Simulation summary

orthorhombic indium aluminum gallium arsenide (InAlGa2As4) (space group Amm2) by HSE06 hybrid DFT -> energy of mixing from InAl3As4 and InGa3As4 in the Amm2 structure 2.568 meV/atom